According to MACE-MPA-0 (machine-learned potential), the (100) facet of famatinite-type InGa3N4 (6.9 Å film) has a surface energy per unit area of 1.98 J/m². According to optB88-vdW, Ga substituting for Si (site 2 of 2) in BaSi2 (C2/m) (1 in 16) (remark: doubtful: it includes the strain energy of another functional's geometry) has a substitution energy E_sub of -0.60 eV. According to r2SCAN meta-GGA, S on the Br site (S_Br) in monoclinic RbCaBrI2 (P2_1/m) (1 in 6) (remark: doubtful: the result may have an error that comes from the set-up or the analysis) has a maximum spin magnetic moment on a single atom of 0.726 μB. At the HSE06 hybrid DFT level, the (001) surface of PuB12 (Fm-3m) (3.7 Å film) (remark: doubtful: it includes the strain energy of another functional's geometry) shows a surface energy per unit area of 4.10 J/m².